rev-vdW-DF2 predicts that CH3C(O)CHCHCHCH* dissociation to CH2C(O)CHCHCHCH* + H* at the (111) surface of platinum (remark: this method missed its lab check) has a forward activation barrier from the adsorbed reactant of 0.84 eV.

r2SCAN+rVV10 predicts that the band of the antisymmetric deformation of CH3 bonded to Si (mixed with the umbrella of CH3 bonded to N; 7 modes per cell) at the reacting site before the step SiMe3* → SiMe2* + Me* (earlier: SiMe3(NMe2) dissociates at its bond to NMe2) on bare Al(111) (1.1 nm² cell) (remark: such values missed their lab check in r2SCAN+rVV10) has a lower end of the band's harmonic frequency range of 1426 1/cm and a harmonic wavenumber of the highest mode in the band of 1452 1/cm.

PBEsol on HSE06 geometries gives Ge_Zr–Y_Zr in monoclinic zirconium oxide (0 charge state, S = 1/2, symmetry close to C1) (remark: a lower, rearranged state exists) a total germanium spin population of 0.00 electrons, a total oxygen spin population of 1.01 electrons, a total yttrium spin population of 0.01 electrons and a total zirconium spin population of -0.02 electrons.

PBEsol (partly with r2SCAN force constants) + T-matrix and Boltzmann transport gives Ta_In in indium gallium zinc oxide (ZnInGaO4) (space group R3m, rhombohedral) (modeled as ordered, q = +2 defects at 1E20/cm³, no phonon scattering by electrons or holes) (remark: the same calculation in r2SCAN missed its lab check on dopants that give free carriers; the defect's scattering is probably a little low; the real, disordered material conducts heat much less well) a lattice thermal conductivity along the c axis at 300 K of 14.4 W/mK.

RPBE at r2SCAN's lattice gives Cd_Ga–Be_i in gallium(III) nitride (GaN) (charge state +1, C1 symmetry, close to Cs) a defect bond length d_Be-N (shortest) of 1.614 Å.

r2SCAN ΔSCF on r2SCAN+rVV10 geometries gives an Al atom (bonded to 3 Ru of the surface) of the adsorbed product of the step AlMe2* → AlMe* + Me* (earlier: AlMe3 monomer dissociates at its bond to Me) on pristine Ru(0001) (surface coverage 0.99 nm⁻²) (remark: its lab check passed, but had no case like this; one Me had left the Al atom beforehand, which the equation doesn't show; its calibration, in a metal, may not carry over; the product may have lower forms) an Al 2p3/2 BE (vs. EF, one-point calibration to experiment) of 71.93 eV.

PBEsol on rescaled r2SCAN geometries predicts that the Zr_Cu–Cl_Cu defect pair in copper (Cu) (space group Fm-3m, cubic) (108-site supercell, pair separation 4.59 Å, lattice-site separation 4.37 Å, 2 common host neighbors) (remark: the same calculation in r2SCAN missed its lab check on indium's pairs in Cu and Ag) has an E_bind (> 0 attractive, < 0 repulsive) of 0.067 eV.

transition-state theory with Eckart tunneling on ωB97M-V//ωB97X-D3(BJ) predicts that Al(N(CH3)2)3(g) + CH3SH(g) → Al(N(CH3)2)2(CH3S)(g) + HN(CH3)2(g) (remark: this method missed its lab check on rates; overstated, as the saddle lies below the reactants) has a log10 k at 100 °C (high-pressure limit, k in cm³ molecule⁻¹ s⁻¹) of -13.0, a log10 k at 200 °C (high-pressure limit, k in cm³ molecule⁻¹ s⁻¹) of -13.3, a log10 k at 300 °C (high-pressure limit, k in cm³ molecule⁻¹ s⁻¹) of -13.4 and a log10 k at 400 °C (high-pressure limit, k in cm³ molecule⁻¹ s⁻¹) of -13.5.